{"compound": "C interstitial at the Σ11 (113)/[1-10] symmetric tilt GB in CoSi2 (fluorite structure)", "system": "1 solute atom per 0.94 nm²", "method": "DFT-PBEsol", "remark": "not checked against measurements; it's nearly two separate defects in one place", "segregation energy from its most stable form, which pushes one Co off its site into an interstice, in bulk CoSi2 (negative if bound) (most stable site) [eV]": -0.69}
{"compound": "N_i at the CoSi2(111)/Ru(0001) CSL interface (Si-terminated CoSi2)", "system": "0.86 nm² of interface per solute atom, supercell with 7:13 surface cells, rotation angle 5.2°, in-plane strains in Ru of 2% and 2%", "method": "DFT-PBEsol", "remark": "not checked against measurements; an idealized interface, with no sites tried inside the Ru; it has slipped into the other material's first layer", "segregation energy from its most stable form, which pushes one Co off its site into an interstice, in bulk CoSi2 (negative if bound) (most stable site) [eV]": -0.67}